r2SCAN+rVV10 gives triclinic CoC6H2O4N2·4H2O in P-1 a ρ_calc of 2.04 g/cm3, an energy relative to the most stable decomposition products of 126 meV atom⁻¹ and a cohesive energy of 4.73 eV per atom.
r2SCAN+U predicts that Cu5V2O10 in P21/c has a G of 36 GPa and an E of 90 GPa.
DFT-PBEsol predicts that rhombohedral Ta2Hf2C3 in R-3m has an incompressibility of 257 GPa.
DFT (r2SCAN) gives Hf2TiN3 in I4/mmm an incompressibility of 276 GPa.
In experiments on DyP (Fm-3m), the density is 7.107 g/cm³ (X-ray). DFT (r2SCAN) predicts that NaCl-type DyP has a ρ_calc of 7.07 g/cm3 and a D(EF) of 0.079 per eV per atom.
Experimentally, Fe3Al (DO3, Fm-3m) has a density of 6720 kg/m³ (nominal Fe3Al, alloy listed with about 2.5 wt% Cr and 1 wt% Nb). DFT (r2SCAN) gives L12 Fe3Al in Pm-3m a ρ_calc of 6.68 g/cm3, an energy relative to the most stable decomposition products of 12 meV atom⁻¹, a cohesive energy of 4.57 eV per atom and a D(EF) of 0.38 per eV per atom.
r2SCAN+rVV10 predicts that monoclinic InHg2AgSe4 in Cm has a ρ_calc of 6.93 g/cm3, an energy relative to the most stable decomposition products of 29 meV atom⁻¹, a cohesive energy of 2.61 eV per atom and a D(EF) of 0.01 per eV per atom.
hybrid DFT (HSE06) gives orthorhombic V5CaO7 in Cmcm a calculated Eg (direct) of 1.64 eV, a ρ_calc of 5.06 g/cm3 and an energy relative to the most stable decomposition products of 21 meV atom⁻¹.